Computed values

## Co₂AuTe₄ (#141)
optB88-vdW results
density of states within about 0.4 eV of the Fermi level: 0.484 states/eV per atom

## Ti₅V₃C₄ (#8), neutral Vac_Ti defect (site 2 of 5), supercell size: 36 atoms
PBEsol results
density of states within about 0.4 eV of the Fermi level: 0.742 states/eV per atom

## Fe2CoSn (F-43m)
BEEF-vdW results
density of states within about 0.4 eV of the Fermi level: 0.757 states/eV per atom
spin polarisation near the Fermi level: -33.32 %
largest spin moment on one atom: 2.726 μB

## FeAlSi (#107), Zn_Al defect, site fraction 1/9
HSE06 results
density of states within about 0.4 eV of the Fermi level: 0.104 states/eV per atom
spin polarisation near the Fermi level: 99.46 %
net spin moment of the cell: 8 μB
largest spin moment on one atom: 1.379 μB

## CaRh₂GeP (#107)
mBEEF results
density of states within about 0.4 eV of the Fermi level: 0.450 states/eV per atom

## cubic BaMoO₃, Se_Mo defect, 25% Se doping
rMS-RPBEl results
remark: doubtful: the average over energy may be far from the value at the Fermi level itself, and can even change the other way
density of states within about 0.4 eV of the Fermi level: 0.348 states/eV per atom

## Ba₆PtAu₂P (#146)
SG4 results
density of states within about 0.4 eV of the Fermi level: 0.778 states/eV per atom

## CaPbCu2As2F2 (Imma)
MS-PBEl results
density of states within about 0.4 eV of the Fermi level: 0.369 states/eV per atom

## CuInSn (#166), neutral Hᵢ defect, supercell size: 24 atoms
OFR2 results
density of states within about 0.4 eV of the Fermi level: 0.343 states/eV per atom

## Ti₂Si₃Nb₂C₇ (#8)
SG4 results
density of states within about 0.4 eV of the Fermi level: 0.295 states/eV per atom

## Pt5Se9Te (P3m1), neutral Se vacancy (site 3 of 9), 45-atom cell
rVV10 results
density of states within about 0.4 eV of the Fermi level: 0.332 states/eV per atom

## Ti₄WIn₃ (#123), neutral In_W defect, supercell size: 32 atoms
r2SCAN results
density of states within about 0.4 eV of the Fermi level: 0.701 states/eV per atom

## CaNi₃Si₂ (#191), Zn_Si defect, site fraction 1/12
BEEF-vdW results
density of states within about 0.4 eV of the Fermi level: 0.547 states/eV per atom

## HfZrS₃Te (#164)
MS0 results
density of states within about 0.4 eV of the Fermi level: 0.265 states/eV per atom

## CoCu₃In₆ (#156), neutral Coᵢ defect, supercell size: 30 atoms
r2SCAN results
density of states within about 0.4 eV of the Fermi level: 0.318 states/eV per atom
spin polarisation near the Fermi level: -6.75 %
net spin moment of the cell: 2.865 μB
largest spin moment on one atom: 1.507 μB

## Ca₂Pt₃PdZn₄ (#21), Cu_Zn defect (site 2 of 3), site fraction 1/12
PBEsol results
remark: doubtful: it relaxed to a cell whose proportions differ from the given one's by over 8%
density of states within about 0.4 eV of the Fermi level: 0.291 states/eV per atom